{"formula": "RhIr2", "sg": "P-3m1", "xc": "r2SCAN", "K0 [GPa]": 347}